DFT results

PBEsol gives PbCaTi<sub>2</sub>O<sub>6</sub> (lead calcium titanium oxide) [R3m] a lattice constant a of 5.497 Å, a lattice constant c of 13.66 Å, a density of 6.120 g/cm³, a mean distance to the nearest neighbour of 1.989 Å, a shortest distance from O to its first shell of neighbours of 1.866 Å and a longest distance from O to its first shell of neighbours of 2.058 Å.
HSE06@PBE predicts that Ba4PbSn5O15 [P4/mmm] has a theoretical band gap of 2.64 eV.